Simulation summary

Task: estimate the r²SCAN result for a (01$\bar{1}$2)-oriented surface of AuLaO$_{2}$ (space group R$\bar{3}$m).
Answer: specific surface energy 0.57 J/m²

Task: estimate the GGA-PBE result for a (001)-oriented surface of Rh$_{2}$BaGe$_{2}$ (space group I4/mmm).
Answer: specific surface energy 0.69 J/m²

Task: estimate the r²SCAN+rVV10 result for the (001) surface of CsNi2P2 (space group I4/mmm) (no spin).
Answer: specific surface energy 0.51 J/m²

Q: What does GGA-PBE give for a (111)-oriented surface of Co$_{2}$S (space group Fm$\bar{3}$m) (non-spin-polarized)?
A: The specific surface energy is 1.13 J/m².